{"compound": "Sr2Rh2Ga3", "space_group": "C2/m", "system": "point defect Ir_Rh, 1 in 8", "method": "GGA-PBEsol", "remark": "doubtful: the cells may differ in a second way, such as a distortion that only some of them made, so their differences needn't come from the stated change", "DOS near E_F (about ±0.4 eV) [states/eV per atom]": 0.436}
{"compound": "BaGaAl", "space_group": "P4/nmm", "method": "MACE-MPA-0 (machine-learned potential)", "C44 [GPa]": 18.05, "ν (Hill average)": 0.204, "aggregate compressional wave velocity V_P [km s⁻¹]": 3.332, "polycrystalline shear wave velocity [km s⁻¹]": 2.031, "θ_D from the mean sound velocity [K]": 218.4}
{"compound": "Ca3Ni4In4", "system": "(001)-oriented slab, about 8 Å thick (on the ordered crystal's own axes)", "method": "GGA-PBEsol", "DOS near E_F (about ±0.2 eV) [states/eV per atom]": 0.764}
{"compound": "TaRhCoZn", "space_group": "F-43m", "method": "GGA-PBEsol", "minimum optical phonon frequency ω_min at the Γ point (imaginary modes negative) [cm⁻¹]": 171.1}
{"compound": "C54 RuAl2", "system": "point defect Cu_Ru, 1 in 8", "method": "r²SCAN", "substitution energy [eV]": 3.00}
{"compound": "Cd8Se7Te", "space_group": "Pm", "method": "HSE", "calculated largest E_g near the Fermi energy [eV]": 1.449, "calculated electronic gap between occupied and empty levels [eV]": 1.449}
{"compound": "Hf4ZrFe5 (110) surface", "space_group": "P4/mmm", "system": "8.8 Å film", "method": "MACE-MPA-0 (machine-learned potential)", "surface energy [J/m2]": 1.91}
{"compound": "Ca8N4Se", "space_group": "I-4m2", "system": "neutral Se interstitial, 26-atom cell", "method": "HSE", "calculated largest E_g near the Fermi energy [eV]": 0.520, "calculated electronic gap between occupied and empty levels [eV]": 0.000}
{"compound": "Co4Ni5", "space_group": "I4/mmm", "system": "(001) surface, 5.2 Å film", "method": "HSE", "remark": "doubtful: the run may have ended in a false, metastable or unconverged electronic or spin state", "DOS near E_F (about ±0.2 eV) [states/eV per atom]": 0.214, "electron spin polarization in an energy window around E_F [%]": 43.75, "largest on-site spin moment [μ_B]": 2.257}
{"compound": "SnGeSeTe (010) surface", "space_group": "Cc", "system": "12.6 Å film", "method": "r²SCAN", "VBM depth below vacuum [eV]": 4.79}
{"compound": "Mg4ScSe5", "space_group": "I4/mmm", "system": "point defect Ca_Mg (site 2 of 2), 1 in 20", "method": "GGA-PBEsol", "substitution energy [eV]": -1.51}
{"compound": "Zr3Nb2CN4", "space_group": "Cm", "method": "r²SCAN", "cell length a [angstrom]": 5.562, "cell length b [angstrom]": 3.210, "cell parameter along the c axis [angstrom]": 13.18}
{"compound": "tetragonal strontium hafnate", "system": "point defect H_O (6-fold site), 1 in 18", "method": "r²SCAN+rVV10", "substitution energy [eV]": 6.84}
{"compound": "SrY2S3", "space_group": "P-3m1", "method": "HSE", "DOS near E_F (about ±0.4 eV) [states/eV per atom]": 0.258}
{"compound": "cobalt phosphoselenide", "space_group": "Pbca", "method": "r²SCAN+rVV10", "mean atomic volume [Å³ per atom]": 14.6}
{"compound": "PdNi5", "space_group": "P-62m", "method": "PBEsol+SOC", "DOS near E_F (about ±0.2 eV) [states/eV per atom]": 1.968, "largest on-site spin moment [μ_B]": 0.675, "maximum on-site orbital magnetic moment (absolute value) [μ_B]": 0.057}
{"compound": "Cd3ZnSSe3", "space_group": "P3m1", "system": "point defect Te_Se (site 2 of 3), 1 in 12", "method": "r²SCAN", "cell length a [angstrom]": 4.211, "cell parameter along the c axis [angstrom]": 13.96, "average nearest-neighbor distance at the 4-coordinate dopant site [angstrom]": 2.764, "ΔV/V (per-atom volumes) [%]": 1.387}
{"compound": "In2Ga2AlN5", "space_group": "Cm", "system": "neutral point defect O_i, 30-atom cell, from the pure elements", "method": "WC", "remark": "doubtful: it includes the strain energy of another functional's geometry", "energy of formation [eV]": 0.74}
{"compound": "V5RuGa2", "space_group": "P-4m2", "method": "r²SCAN", "DOS near E_F (about ±0.4 eV) [states/eV per atom]": 0.962}
{"compound": "Li2CdSb (110) surface", "space_group": "Fm-3m", "system": "4.7 Å film", "method": "LDA", "DOS near E_F (about ±0.2 eV) [states/eV per atom]": 0.350}
{"compound": "Ni4InSn6 (001) surface", "space_group": "I-42m", "system": "9.4 Å film", "method": "optB86b-vdW", "remark": "doubtful: it includes the strain energy of another functional's geometry", "surface energy [J/m2]": 0.73}
{"compound": "HfZr3Co4", "space_group": "Pmmm", "system": "neutral point defect Co_Zr (site 1 of 2), 32-atom cell", "method": "r²SCAN", "average outward displacement of the defect's nearest neighbors [angstrom]": -0.005, "largest displacement of a host atom [angstrom]": 0.130}
{"compound": "Ga2SeS", "space_group": "Pm", "system": "sheet, 1 layer", "method": "MACE-MPA-0+D3(BJ) (machine-learned potential)", "cleavage energy [J/m2]": 0.34}
{"compound": "Mn2CoNi9", "space_group": "P4/mmm", "system": "point defect Mo_Mn, 1 in 8", "method": "r²SCAN", "cell length a [angstrom]": 3.529, "cell parameter along the c axis [angstrom]": 10.65, "average nearest-neighbor distance at the 12-coordinate dopant site [angstrom]": 2.518, "ΔV/V (per-atom volumes) [%]": 0.618}